Simulation summary

| Formula | Space group | Case | lab value | Functional | Remark | Result |
|---|---|---|---|---|---|---|
| interstitial H in amorphous In-Ga-Zn-O with an In:Ga:Zn atomic ratio of 1:1:2 | - | charge -1, as a hydroxyl whose O is bonded to Zn at 1.99 Å, Zn at 2.14 Å, In at 2.26 Å, with the next O 1.68 Å from H | - | DFT-r2SCAN | a learned potential made the glass; this method's wavenumbers just missed their lab check | harmonic O-H stretching frequency 3208 cm-1; interatomic distance of the O–H bond 0.989 Å; Bader charge on H 0.61 e |
| Mo(NtBu)2(NMe2)2 adsorbed on amorphous SiO2 with 4.1 OH per nm² | - | coverage 0.34 per nm², intact | - | RPBE-D3//r2SCAN+rVV10 | the same calculation in r2SCAN+rVV10 missed its lab check; one small patch, and a learned potential made the glass; the surface is metastable, as it has a lower form; at best metastable, as a reacted form is lower in r2SCAN+rVV10 | Ead (negative values indicate attraction to the surface) -1.33 eV |
| 4H-SiC | - | vacancy–arsenic complex (V_{Si}–As_{Si}), 4H polytype, charge -2, spin 1/2, on the quasi-cubic site of Si and the quasi-cubic site of Si, about C1 symmetry, nucleus: Si with 4 C at 1.84 to 1.90 Å, 1.84 Å from the atom with the most spin | - | r2SCAN on HSE06 geometries | - | atomic spin population (Voronoi partitioning) 0.010 electrons |
| gas-phase dissociative ionization e⁻ + ZrCp(NH2) → Zr(NH2)⁺ + Cp + 2 e⁻ | - | - | - | PBE0-D3(BJ)//ωB97X-D3(BJ) | not checked against measurements | minimum energy thermochemically required for the reaction at 0 K 10.54 eV |
| MoO2Cl2 on H-terminated Si(110), all top-layer Si dangling bonds capped by H | - | coverage 0.80 per nm², intact | - | r2SCAN+rVV10 | at best metastable, as a reacted form is lower in r2SCAN+rVV10 | closest nonbonded contact between adsorbate Mo and surface H 2.89 Å; maximum change in Mo–O bond length upon adsorption 0.004 Å; maximum change in Mo–Cl bond length upon adsorption 0.004 Å |
| gaseous NbF4Cl⁻ | - | doublet, anion of: chlorotetrafluoroniobium | - | ωB97X-D3(BJ) | - | largest fluorine–niobium–fluorine bond angle 127 ° |
| gas-phase reaction Hf(OMe)3(OiPr) → Hf(OMe)3 + OiPr | - | - | - | PBE0-D3(BJ) | not checked against measurements | bond strength as the dissociation enthalpy at T = 298 K 472.3 kJ/mol; entropy change of the reaction at 298 K and 1 bar 205 J/(mol K) |
| amorphous In-Ga-Zn oxide (In:Ga:Zn = 1:2:1) | - | H atom (neighbours Zn at 1.72 Å (which has 4 O); nearest O at 2.29 and 2.31 Å) with the most spin in its sphere at interstitial H (charge 0; as H on metal; nearest metals Zn at 1.7 Å, Ga at 2.3 Å, Ga at 2.6 Å, Ga at 2.9 Å and Ga at 3.0 Å) | - | LAK on r2SCAN geometries | a learned potential made the glass; this form is never the stable one in HSE06 | Ns↑ − Ns↓ in the atom's PAW sphere 0.264 electrons |
| zinc-blende BP | F-43m | Zr on B's site, charge +1, Zr relaxed off the site, no free-carrier scattering | - | PBEsol (partly with r2SCAN force constants) + T-matrix and Boltzmann transport | the same calculation in r2SCAN missed its lab check on dopants that give free carriers; rough, as it's largely extrapolated to long waves; from a small supercell, whose images affect the defect strongly | 300 K lattice thermal conductivity at a defect density of 1E21 cm-3 37.9 W m⁻¹ K⁻¹ |
| gas-phase V(NH2)2 fragmentation yielding V(NH2) and NH2 | - | - | - | CCSD(T)//ωB97X-D3(BJ) | not checked against measurements | 0 K bond dissociation energy 3.91 eV |
| an N vacancy near the interface of h-BN on monolayer MoS2 | - | 1.8 Å into the h-BN from interface 1, total charge +2, reaction: H in the N vacancy → the vacancy + H on a nearby anion | - | r2SCAN+rVV10 | one path at one site in one model; not checked against measurements | reaction energy ΔEr (EFS − EIS) 0.71 eV |
| bare monoclinic WO3(001) | - | ordered monolayer of the sulfonic acid C18H38O3S (R-SO3H → RSO3* + H*, R = octadecyl, H* on a surface anion), 3.69 molecules per nm², 2 per cell | - | optB88-vdW on rev-vdW-DF2 geometries | not checked against measurements | SAM formation energy per molecule vs the unfunctionalized surface and gas-phase precursor (negative if exothermic) -3.45 eV |
| gas-phase dissociative electron attachment e⁻ + AlH2(NEt2) → AlH2⁻ + NEt2 | - | - | - | ωB97M-V//ωB97X-D3(BJ) | not checked against measurements | minimum energy thermochemically required for the reaction at 0 K 2.94 eV |
| gas-phase reaction Sc(dmap)3 → Sc(dmap)2 + dmap | - | dmap: 1-dimethylamino-2-propoxo | - | ωB97M-V//PBE0-D3(BJ) | not checked against measurements; the functionals disagree widely | bond strength as the dissociation enthalpy at T = 298 K 530.0 kJ/mol; Gibbs energy change on reaction at 298 K and 1 bar 459 kJ/mol; Gibbs energy change on reaction at 500 K and 1 bar 410 kJ/mol; Gibbs energy change on reaction at 700 K and 1 bar 361 kJ/mol |
| reactant complex of the gas-phase ligand exchange AlH(CH3)2 + AlH3 → AlH2(CH3) + AlH2(CH3) | - | singlet | - | PW6B95-D3(BJ)//ωB97X-D3(BJ) | not checked against measurements | enthalpy relative to the separated reactants at 298 K -151.7 kJ/mol |
| Zr2NiAs2 | P6_3/mmc | r2SCAN structure | - | HSE06 + Boltzmann transport with a constant mean free path | not checked against measurements | [ρ(B) − ρ(0)]/ρ(0) (orbital, B ⊥ J, mean of three axes, Bλ = 100 T nm) 3.5 %; [ρ(B) − ρ(0)]/ρ(0) (orbital, B ⊥ J, mean of three axes, Bλ = 1000 T nm) 120 %; longitudinal orbital magnetoresistance Δρ/ρ at Bℓ = 100 T nm, averaged over three axes 1.6 %; longitudinal orbital magnetoresistance Δρ/ρ at Bℓ = 1000 T nm, averaged over three axes 24 % |
| rocksalt AlN co-doped with 8.33% Zn on the cation sublattice and 8.33% O on the anion sublattice | - | stress-free, one quasi-random Al44Zn4N44O4 cell | - | DFT-r2SCAN | not checked against measurements | unit-cell parameter a 4.061 Å |
| gaseous CrCl4 | - | name: chromium tetrachloride | - | ωB97M-V//ωB97X-D3(BJ) | - | multiplicity of the electronic ground state 3 |
| electron-impact ion-pair formation from gas-phase CHClBr giving CClBr⁺ and H⁻ | - | - | - | r2SCAN-D4//ωB97X-D3(BJ) | not checked against measurements | minimum energy thermochemically required for the reaction at 0 K 11.84 eV |
| bare Cu(111) surface | - | surface Cu atom (bonded to 9 Cu, and to Al of the adsorbate; level with the adsorbate-free surface's top heavy atom; one of 2 alike) beside intact adsorbed AlMe2F, coverage 1.14 per nm² | - | RPBE ΔSCF on r2SCAN+rVV10 geometries | its lab check passed, but had no case like this | copper 2p3/2 electron binding energy below the Fermi level after calibration against a single experimental peak 932.73 eV; Cu 2p3/2 BE shift from the substrate signal -0.09 eV |
| InGaZnO4 | P2/m | N on O's site next to a vacancy of O, Ga and Zn ordered in rows, charge 0, spin 1/2, on the O site with 2 Ga and 2 Zn at a mean 1.99 Å and the O site with 2 Ga and 2 Zn at a mean 2.03 Å, about C1 symmetry, nucleus: O with 1 Ga at 1.93 Å and 3 In at 2.22 to 2.23 Å, 1.93 Å from the atom with the most spin | - | r2SCAN on HSE06 geometries | this charge is never the stable one; in a test radical the isotropic part was over 25% off the all-electron value | isotropic part of the ¹⁷O hyperfine tensor -73.5 MHz; ¹⁷O anisotropic HFCC A_aniso (A∥ = A_iso + 2A_aniso) -8.95 MHz |
| the reaction Ru(acac)3* + O* → Ru(acac)2* + CH3C(O)2CHC(CH3)O* on Ru(0001) precovered with 5.0 O per nm² | - | 1.59 nm² cell, acac: acetylacetonate | - | optB88-vdW//rev-vdW-DF2 | the same calculation in rev-vdW-DF2 missed its lab check on clean surfaces' barriers; the barrier may be far too high, as the path may not begin at the reactant's lowest pose; the barrier may be too low, as DFT didn't follow the whole path; DFT didn't follow the whole path | activation barrier from reactants adsorbed at infinite separation 1.59 eV |
| Hf adatom on Ta(110) | - | - | - | transition-state theory on r2SCAN+rVV10 | this method missed its lab check on barriers | hopping rate per path in the easiest direction at 25 °C 1.1e+06 s⁻¹; hopping rate per path in the easiest direction at 100 °C 1.9e+07 s⁻¹; hopping rate per path in the easiest direction at 250 °C 4.9e+08 s⁻¹; hopping rate per path in the easiest direction at 400 °C 3e+09 s⁻¹ |
| elementary step NH3(ads) + I(ads) → NH2(ads) + HI(ads) on the Si-terminated (111) surface of CoSi2 | - | - | - | harmonic transition-state theory on optB88-vdW//rev-vdW-DF2 | the same calculation in rev-vdW-DF2 missed its lab check on barriers | log10 of the forward rate coefficient in s⁻¹ per surface site at 200 °C, for unit coverages of the reactants -0.8; log10 of the forward rate coefficient in s⁻¹ per surface site at 300 °C, for unit coverages of the reactants 1.5; log10 of the forward rate coefficient in s⁻¹ per surface site at 400 °C, for unit coverages of the reactants 3.2; log10 of the backward rate constant in site⁻¹ s⁻¹ at 300 °C and unit coverages 9.6 |
| MoSi2 | I4/mmm | Cu impurity, rich limits set by the pure elements or spontaneous vacancies, ignoring other compounds | - | DFT-r2SCAN | not checked against measurements; may not be converged with the cell's size; this route is in doubt | activation energy for interstitial diffusion at equilibrium under Mo-rich conditions, referenced to the most stable site 5.75 eV; activation energy for interstitial diffusion at equilibrium under Si-rich conditions, referenced to the most stable site 5.05 eV |
| amorphous In-Ga oxide (In:Ga = 1:1) | - | In atom (bonded to 5 O; 3.68 Å from the defect) at an O vacancy holding one H (charge -1; as H on metal; the missing O was bonded to 1 In and 2 Ga; nearest metals Ga at 1.9 Å, Ga at 2.1 Å, In at 2.2 Å, In at 3.5 Å and Ga at 3.7 Å) | - | DFT-r2SCAN | not checked against measurements; a learned potential made the glass; metals trap two of the electrons, and in HSE06 such forms are almost never as stable as charge +1; without the cell's charged background, about 0.2 eV higher per unit of positive charge; with the core hole its sign may differ | initial-state chemical shift of the In 1s binding energy from its mean in the defect-free film 0.11 eV; In 1s binding energy shift without final-state effects, relative to the same atom in the absence of the defect -0.23 eV |
| AlN:Mg,Ta (25 and 12.5 cat%, respectively), layered hexagonal structure with the layers fixed flat | - | clamped to the wurtzite phase's (0001) plane at -1% biaxial strain, one quasi-random Al30Mg12Ta6N48 cell | - | HSE06 on r2SCAN+rVV10 geometries | this method missed its lab check | calculated bandgap (counting any defect levels) 1.60 eV |
| ZrTi2Ga4 | I4/mmm | r2SCAN structure | - | LAK | - | ρλ along the a axis at constant λ 18.3 ×10⁻¹⁶ Ω m²; product of bulk resistivity and electron mean free path for current along c, with constant mean free path 8.78 ×10⁻¹⁶ Ω m²; product of bulk resistivity and electron mean free path ρ0λ (constant λ, conductivity averaged over directions) 13.4 ×10⁻¹⁶ Ω m² |
| Se replacing one Ge atom in isolated 1L puckered GeSe | - | - | - | rev-vdW-DF2 | - | stable charge state at midgap Fermi level -1 e |
| hydroxyl-terminated α-Al2O3(0001), 15.3 bridging OH per nm² | - | reaction O-H* + (O)2AlEt* → (O)3Al* + C2H6 (later ligand exchange; following O-H* + AlEt3 → O-AlEt2* + C2H6 and then O-H* + O-AlEt2* → (O)2AlEt* + C2H6; the grafted Al is bonded to one Al, two O and one OH of the surface), 1.37 nm² cell | - | r2SCAN+rVV10 | - | ZPE contribution to the activation energy -0.10 eV; zero-point vibrational energy (ZPVE) correction to the reaction energy for forming the separated products -0.03 eV |
| IrSi | Pnma | diffusion of interstitial carbon, in the slowest direction, along [010] | - | r2SCAN+rVV10 + harmonic transition-state theory on rescaled r2SCAN geometries and vibrations | not checked against measurements | common logarithm of the diffusion constant in m² s⁻¹ at 100 °C -27.8; common logarithm of the diffusion constant in m² s⁻¹ at 400 °C -18.2; common logarithm of the diffusion constant in m² s⁻¹ at 800 °C -13.7; diffusion activation energy Q (from the slope of the Arrhenius plot at 400 °C) 1.60 eV; log10 D0 (D0 in m²/s, T = 400 °C) -6.2 |
| Sr4In2N | I4_1/amd | - | a = 5.24, c = 30.67 Å (tetragonal) | DFT-r2SCAN | - | a-axis lattice constant 5.241 Å; lattice parameter c 30.641 Å |